Calculated properties

At the r2SCAN+rVV10 level, La-doped monoclinic Hf0.25Zr0.75O2 (P21/c) with La on 6.25% of cation sites and charge-compensating vacancies on 1.56% of O sites (0 GPa, Zr23Hf7La2O63 quasirandom supercell, single configuration) shows an average Bader charge per La atom of 2.14 e, an average Bader charge per Zr atom of 2.67 e, an average Bader charge per Hf atom of 2.72 e and an average Bader charge per O atom of -1.35 e.
At the r2SCAN+rVV10 level, antipolar orthorhombic (Pbca) ZrO2 with La on 12.5% of the cation sites and compensating vacancies on 3.12% of the O sites (clamped to the polar phase's (001) plane at -2% biaxial strain, in its own lowest orientation, one quasi-random Zr28La4O62 cell) shows an average Bader charge per La atom of 2.15 e, an average Bader charge per Zr atom of 2.67 e and an average Bader charge per O atom of -1.35 e.
According to r2SCAN+rVV10, antipolar orthorhombic (Pbca) ZrO2 with La on 6.25% of the cation sites and compensating vacancies on 1.56% of the O sites (clamped to the polar phase's (001) plane at -3% biaxial strain, in its own lowest orientation, one quasi-random Zr30La2O63 cell) has an average Bader charge per La atom of 2.13 e, an average Bader charge per Zr atom of 2.68 e and an average Bader charge per O atom of -1.34 e.
According to r2SCAN+rVV10, La-doped monoclinic HfO2 (P21/c) with La on 6.25% of cation sites and charge-compensating vacancies on 1.56% of O sites (epitaxially strained to the (001) plane of the polar phase at 0% biaxial strain, in its own lowest-energy orientation, single Hf30La2O63 SQS) has an average Bader charge per La atom of 2.13 e, an average Bader charge per Hf atom of 2.72 e and an average Bader charge per O atom of -1.36 e.
At the r2SCAN+rVV10 level, La,P co-doped antipolar orthorhombic Pbca HfO2 with 9.38% La and 9.38% P on the cation sites (0 GPa, Hf26La3P3O64 quasirandom supercell, single configuration) shows an average Bader charge per La atom of 2.16 e, an average Bader charge per Hf atom of 2.72 e, an average Bader charge per P atom of 3.77 e and an average Bader charge per O atom of -1.38 e.